compound; space group; system; functional; remark; result
CsKCa2Sb2; P4mm; -; DD-RSH-CAM; -; computed energy gap 2.42 eV
SrMoS₄; I4₁/amd; -; PET-OMat-S+D3(BJ) (machine-learned potential); -; atomic volume 28.0 Å^3/atom
In₇Te; Fm3̄m; +0.75% uniaxial strain along [110]; r2SCAN; -; computed energy gap 0.00 eV
WMo₃S₆Se₂; Imm2; at 0.5 GPa; optB88-vdW; -; effective mass of electrons 0.65 m0
wurtz-kesterite Cu₂ZnSiS₄; -; -4.5% biaxial strain in the (001) plane, other dimensions held; r2SCAN; -; "hole effective mass (harmonic mean over directions) 0.881 m0; strain energy 53.44 meV atom⁻¹; mean biaxial stress (tension positive) -11.48 GPa"
NiIn₂O₄; Fd3̄m; spins ferromagnetic; r2SCAN; -; computed energy gap 0.00 eV
Ta₄Mo; I4/m; -; PBEsol; -; electronic density of states near the Fermi level (within about 0.2 eV) 1.052 states/eV per atom
In3Al2PSb4; C2; -; TASK; -; computed lowest direct band-gap energy E_dir 1.467 eV
NiPdSi₂O₈; Imm2; -; PET-MAD-S 1.6 (machine-learned potential); -; "shear modulus (VRH average) 87.68 GPa; VRH Young's modulus 236.7 GPa; Poisson's ratio from the Hill-averaged bulk and shear moduli 0.350; aggregate compressional wave velocity VP 8.265 km/s; S-wave velocity of the polycrystalline material 3.975 km/s; Debye temperature from elastic constants 646.6 K"
HgInPTe; R3m; -; SOGGA; without LO-TO splitting; maximum zone-center phonon frequency (no LO-TO splitting) 294 cm-1
CdHgZn₆Te₈; Cm; +3% uniaxial strain along [010]; PET-OMAD-S (machine-learned potential); -; "strain energy 4.028 meV atom⁻¹; uniaxial stress (+ tensile, − compressive) 1.423 GPa"
Cs₂Ca₂H₂Cl₃F; Cmme; -; PBEsol; -; "shear modulus (VRH average) 17.49 GPa; VRH Young's modulus 43.44 GPa; maximum phonon frequency at Γ (simulation cell) 1084 cm-1; energy difference ΔE with respect to the Fmmm ordered configuration -0.668 meV atom⁻¹; Poisson's ratio from the Hill-averaged bulk and shear moduli 0.241; aggregate compressional wave velocity VP 4.029 km/s"
Ag3TlHfS4; P-43m; -; BLYP; -; atomic volume 30.7 Å^3/atom
NbVTi₄Si₂C₈; Pm; -; PBEsol; -; heat of formation -0.03 eV/atom
Pb₃RuFe₂O₉; P4/mmm; -; PBEsol; -; "electronic density of states near the Fermi level (within about 0.4 eV) 0.445 states/eV per atom; DOS spin polarization near EF -23.10 %; largest atomic spin magnetic moment 2.815 Bohr magnetons"
Rb₄SnPb₃Br₁₂; I4/m; -; MACE-MPA-0+D3(BJ) (machine-learned potential); without LO-TO splitting; maximum zone-center phonon frequency (no LO-TO splitting) 171 cm-1
Sc₈Pt₄Cu₂ZnCd; P2/m; -2.4% biaxial strain in the (001) plane, other dimensions held; SevenNet-l3i5 (machine-learned potential); -; "strain energy 17.28 meV atom⁻¹; mean biaxial stress (tension positive) -6.699 GPa"
GeSi₆C; Amm2; -; MS0; -; "reflectivity at 589 nm 31.66 %; n(589 nm) 3.569; extinction coefficient κ (λ = 589 nm) 0.119; n(193 nm) 1.561; extinction coefficient κ (λ = 193 nm) 2.959"
GaVSe4; Pnc2; -; HSE06; -; computed energy gap 0.00 eV
InAlPSb; P4̄m2; -; PET-OMAD-S (machine-learned potential); -; heat of formation -0.18 eV/atom
La3MnFeSb3O14; R-3m; -; MS-PBEl; -; magnetization M 0.41 μB per atom
BeZnGe₂N₄; Ama2; -; PET-OMAD-S (machine-learned potential); -; bulk elastic modulus 181 GPa
In₆N₅As; P31m; -2.4% uniaxial strain along [11-20]; HSE06; -; computed energy gap 0.27 eV
MgHgGe₂P₄; I4̄; -; PBEsol+D3; -; hole effective mass (harmonic mean over directions) 0.259 m0